Simulation summary

Within r²SCAN with a full core hole, an O atom (neighbours Ga at 1.89 Å (which has 4 O), In at 2.12 Å (3 O), In at 2.15 Å (5 O); 3.39 Å from the defect) at an O vacancy (charge 0; the missing O was bonded to 2 In and 2 Zn; nearest metals In at 1.5 Å, Zn at 2.3 Å, In at 2.3 Å, Zn at 3.3 Å and Ga at 3.4 Å) in InGaZnO4 (amorphous, low density, 5.24 g/cm³) (1 eV broadening, energy scale calibrated to ZnO's measured peak) (remark: not checked against measurements; a learned potential made the glass) is found to have an O K-edge σ_abs at peak 1 of 3 of 0.80 Mb, a maximum cross-section σ_max of O K-edge absorption peak 2 of 3 of 1.03 Mb and a σ_abs at the 3rd of 3 O K-edge peaks of 0.45 Mb.

An O atom (neighbours In at 2.07 Å (which has 6 O), Zn at 2.15 Å (5 O), In at 2.23 Å (6 O), In at 2.34 Å (6 O)) in amorphous indium gallium zinc oxide with an atomic ratio of In:Ga:Zn = 5:1:3 (defect-free, quenched sample 2, 1 eV broadening, energy scale calibrated to ZnO's measured peak) was studied in LAK with a full core hole on r²SCAN geometries (remark: not checked against measurements; a learned potential made the glass), where its O K-edge σ_abs at peak 1 of 2 equals 0.92 Mb and its maximum cross-section σ_max of O K-edge absorption peak 2 of 2 equals 0.65 Mb.